DFT results

At the r2SCAN+rVV10 level, SnS-structured SnS in the monolayer limit (at -2% strain along the armchair axis with the other axis held, uniform polarization reversal at fixed lattice, s is the path length over all atoms) (remark: not checked against measurements) shows an energy relative to the start at s = 0.13 Å of 16.8 meV per 4-atom cell, an energy relative to the start at s = 0.25 Å of 46.0 meV per 4-atom cell, an energy relative to the start at s = 0.41 Å of 65.0 meV per 4-atom cell, an energy relative to the start at s = 0.54 Å of 59.5 meV per 4-atom cell and an energy relative to the start at s = 0.63 Å of 56.6 meV per 4-atom cell.